DFT results

compound, case, method, remark, one-third of the trace of the ¹⁷O hyperfine tensor [MHz], ¹⁷O hyperfine principal value (smallest in magnitude) [MHz], intermediate-magnitude principal value of the ¹⁷O hyperfine tensor [MHz], largest-magnitude principal value of the ¹⁷O hyperfine tensor [MHz]
amorphous InGaZnO4, "O atom (neighbours Ga at 1.78 Å (which has 3 O), Ga at 1.89 Å (6 O), Zn at 1.95 Å (4 O); 3.06 Å from the defect) at an O vacancy (charge +1; the missing O was bonded to 2 Ga and 1 Zn; nearest metals Ga at 1.7 Å, Ga at 1.8 Å, Zn at 2.0 Å, In at 3.7 Å and Zn at 3.8 Å)", r²SCAN, not checked against measurements; a learned potential made the glass; this form is never the stable one in HSE06, -34.4, -24.6, -24.8, -53.9